First-principles data

When Y3Sc4GaN8 (Pmmm, No. 47) (under uniaxial strain of +2% in the [100] direction) is calculated with PBEsol, the strain energy is 4.778 meV atom⁻¹ and the σ_uniaxial (tensile > 0) is 6.152 GPa.

When orthorhombic platinum monogermanide (-3.6% (001) biaxial strain, out-of-plane dimension fixed) is calculated with MACE-MPA-0 (machine-learned potential), the strain energy is 52.50 meV atom⁻¹ and the direction-averaged in-plane stress σip (positive for tension) is -15.77 GPa.

We ran PET-OMat-S (machine-learned potential) on ordered Sc0.5In0.5N (R-3m, No. 166) (under biaxial strain of +1% in the (11-20) plane) and found that its strain energy is 2.710 meV atom⁻¹ and its direction-averaged in-plane stress σip (positive for tension) is 3.554 GPa.

We ran PET-OMAD-S (machine-learned potential) on purple plague (AuAl2) (+1% strain along [111], no Poisson relaxation) and found that its strain energy is 0.880 meV atom⁻¹ and its σ_uniaxial (tensile > 0) is 1.572 GPa.

When HfZrCoP (P2_1/m, No. 11) (-2.25% strain along [100], no Poisson relaxation) is calculated with PET-OMat-S (machine-learned potential), the strain energy is 6.873 meV atom⁻¹ and the σ_uniaxial (tensile > 0) is -6.105 GPa.

We ran SevenNet-0 (machine-learned potential) on CaV2As2 (P-3m1) (+1.5% biaxial strain in the (0001) plane) and found that its strain energy is 2.906 meV atom⁻¹ and its direction-averaged in-plane stress σip (positive for tension) is 1.547 GPa.

We ran LDA on a nanosheet of gallium selenide (GaSe) (under an in-plane biaxial strain of +1%) and found that its strain energy is 1.846 meV atom⁻¹ and its avg. in-plane σ2D (tension > 0) is 0.977 N/m.

We ran rev-vdW-DF2 on 2H-tungsten ditelluride (P6_3/mmc, No. 194) (under biaxial strain of -4.5% in the (0001) plane) and found that its strain energy is 56.15 meV atom⁻¹ and its direction-averaged in-plane stress σip (positive for tension) is -8.183 GPa.

We ran PET-MAD-S 1.6 (machine-learned potential) on Sr4Bi3 (I-43d, No. 220) (under uniaxial strain of +1.2% in the [111] direction) and found that its strain energy is 0.426 meV atom⁻¹ and its σ_uniaxial (tensile > 0) is 0.323 GPa.

When GaAl2N3 (P3m1, No. 156) (under biaxial strain of +2% in the (0001) plane) is calculated with PBE+D3(BJ), the strain energy is 11.71 meV atom⁻¹ and the direction-averaged in-plane stress σip (positive for tension) is 8.708 GPa.

When ordered W0.25Mo0.75Se2 (P-6m2, No. 187) (under uniaxial strain of -0.5% in the [1-100] direction) is calculated with GFN1-xTB (tight binding), the strain energy is 0.208 meV atom⁻¹ and the σ_uniaxial (tensile > 0) is -0.675 GPa.

We ran SevenNet-0+D3(BJ) (machine-learned potential) on Ba2InSbSe5 (Cmc2_1, No. 36) (under uniaxial strain of +2.25% in the [001] direction) and found that its strain energy is 1.213 meV atom⁻¹ and its σ_uniaxial (tensile > 0) is 0.558 GPa.

When ordered Ge0.5Si0.5O2 (P321, No. 150) (-2.4% (0001) biaxial strain, out-of-plane dimension fixed) is calculated with CHGNet 0.3.0 (machine-learned potential), the strain energy is 5.156 meV atom⁻¹ and the direction-averaged in-plane stress σip (positive for tension) is -1.672 GPa.

When ordered Sr0.5Ca0.5TiO3 (Cmcm, No. 63) (+2% (001) biaxial strain, out-of-plane dimension fixed) is calculated with PBEsol, the strain energy is 11.73 meV atom⁻¹ and the direction-averaged in-plane stress σip (positive for tension) is 7.810 GPa.

We ran PBEsol+D3(BJ) on indium monotelluride (InTe) (P6_3/mmc, No. 194) (under biaxial strain of -2.4% in the (0001) plane) and found that its strain energy is 8.487 meV atom⁻¹ and its direction-averaged in-plane stress σip (positive for tension) is -1.824 GPa.

When SrAl4 (I4/mmm, No. 139) (+3% strain along [001], no Poisson relaxation) is calculated with PBE, the strain energy is 7.094 meV atom⁻¹ and the σ_uniaxial (tensile > 0) is 3.293 GPa.

We ran revPBE on trigonal tellurium (P3_221, No. 154) (under uniaxial strain of -0.8% in the [1-100] direction) and found that its strain energy is 0.213 meV atom⁻¹ and its σ_uniaxial (tensile > 0) is -0.173 GPa.

We ran r2SCAN+rVV10 on MoSeTe (P-6m2, No. 187) (+1.5% shear, axes [11-20] and [0001]) and found that its strain energy is 0.275 meV atom⁻¹ and its shearing stress is 0.250 GPa.

When TiNbRu4IrAl3 (Amm2, No. 38) (-2.25% (100) biaxial strain, out-of-plane dimension fixed) is calculated with PBEsol, the strain energy is 26.46 meV atom⁻¹ and the direction-averaged in-plane stress σip (positive for tension) is -13.65 GPa.

When BaSr2Ti3O9 (P-3m1, No. 164) (under biaxial strain of -1% in the (11-20) plane) is calculated with PBEsol, the strain energy is 2.926 meV atom⁻¹ and the direction-averaged in-plane stress σip (positive for tension) is -3.965 GPa.

We ran CHGNet 0.3.0 (machine-learned potential) on ordered In1.5Ga0.5O3 (R3, No. 146) (+1.5% shear, axes [11-20] and [0001]) and found that its strain energy is 0.373 meV atom⁻¹ and its shearing stress is 0.666 GPa.

We ran r2SCAN on tetragonal potassium niobate (under uniaxial strain of -2.25% in the [110] direction) and found that its strain energy is 5.411 meV atom⁻¹ and its σ_uniaxial (tensile > 0) is -5.881 GPa.

When tetragonal perovskite strontium zirconate (under uniaxial strain of -3% in the [110] direction) is calculated with MACE-MPA-0 (machine-learned potential), the strain energy is 9.528 meV atom⁻¹ and the σ_uniaxial (tensile > 0) is -7.161 GPa.

We ran r2SCAN on HfZr2Nb2N5 (R3m, No. 160) (under biaxial strain of +1.6% in the (0001) plane) (remark: doubtful) and found that its strain energy is 7.220 meV atom⁻¹.